Computed values

We ran PBEsol on CaAuAl4Ge2 in R-3m and found that its C33 is 115.2 GPa, its C44 is 41.72 GPa, its Voigt-Reuss-Hill Poisson ratio ν_VRH is 0.248, its polycrystalline longitudinal elastic wave velocity vl is 5.100 km s⁻¹, its aggregate shear-wave velocity VS is 2.951 km s⁻¹ and its ΘD (elastic) is 359.2 K.

When CuZnBi in F-43m (on the lattice of CuSnBi) is calculated with LDA, the near-Fermi-level density of states (DOS, window half-width ≈ 0.2 eV) is 0.425 states/eV per atom and the average vF is 9.174 10⁵ m/s.

When HfPdGe2 in P4/mmm is calculated with rev-vdW-DF2, the atomic volume is 17 Å^3/atom.

When Ta2Nb3C2N3 in P-6m2 is calculated with vdW-DF-cx, the near-Fermi-level density of states (DOS, window half-width ≈ 0.2 eV) is 0.433 states/eV per atom.

When AgBS2 in I-42d is calculated with LAK (remark: doubtful: it includes the strain energy of another functional's geometry), the enthalpy of formation is -0.4 eV atom⁻¹.

When ordered CrSe1.25S0.75 in Cm is calculated with rVV10, the computed VBM–CBM gap is 0.3 eV.

We ran PBEsol on cubic Ti2C and found that its atomic volume is 13 Å^3/atom.

When Mn2CoIn in F-43m is calculated with r²SCAN (remark: not the ground state), the enthalpy of formation is 0.0 eV atom⁻¹.

When La4BiSbO4 in Cmmm is calculated with r²SCAN, the average distance between Sb and its 20 nearest neighbours is 3.918 Å.

We ran PBEsol on α-rhombohedral B (+2.25% uniaxial deformation along [11-20], cell otherwise fixed) and found that its total (electronic + ionic) dielectric constant is 10. When unstrained B (β-rhombohedral, R-3m) is measured, the static permittivity is 11.55 (DC).

We ran r²SCAN on Sc3Ag2Zn3 in P-62m and found that its near-Fermi-level density of states (DOS, window half-width ≈ 0.2 eV) is 0.803 states/eV per atom.

When MgHf2Au3 in P4/mmm is calculated with SevenNet-l3i5 (machine-learned potential), the atomic volume is 19 Å^3/atom.

When Cu2CdSiSSe3 in Cm (+0.8% uniaxial deformation along [100]) is calculated with PBE0, the computed lowest direct bandgap is 2.340 eV, the total energy per atom referenced to zero strain is 0.315 meV/atom and the σ (uniaxial, tension positive) is 0.593 GPa.

When Mg3BN3 in P4/mmm (+1.2% uniaxial deformation along [001]) is calculated with MS0, the total energy per atom referenced to zero strain is 1.137 meV/atom and the σ (uniaxial, tension positive) is 3.181 GPa.

When TiP4 in C2/m is calculated with PBEsol (remark: without LO-TO splitting), the highest phonon wavenumber at q = 0 (without LO–TO splitting) is 462 cm⁻¹.

We ran r²SCAN on ordered Si0.5Ge0.5O2 in C2/c and found that its atomic volume is 12 Å^3/atom.

When ordered Sn0.25Si0.75 in Imm2 is calculated with HSE06 (remark: without LO-TO splitting), the highest phonon wavenumber at q = 0 (without LO–TO splitting) is 478 cm⁻¹.

We ran r²SCAN on BeZn4SSe4 in R3m and found that its atomic volume is 21 Å^3/atom.

When Na3AsS4 in Pmn21 is calculated with HSE06, the atomic volume is 27 Å^3/atom.

When Pb2ZrNbO6 in R3m is calculated with r²SCAN, the enthalpy of formation is -2.4 eV atom⁻¹.

When Cs2Na2SeTe in P4mm is calculated with LDA, the atomic volume is 34 Å^3/atom.

When Ca4SbTe2Cl in I4/mmm is calculated with HSE12s+SOC, the computed lowest direct bandgap is 1.829 eV.

When TaCo in Pm-3m is calculated with optB86b-vdW (remark: not the ground state; without LO-TO splitting), the highest phonon wavenumber at q = 0 (without LO–TO splitting) is 176 cm⁻¹.

We ran PET-OMat-S (machine-learned potential) on Mo2Cr3Fe in R-3m and found that its B0 is 220 GPa.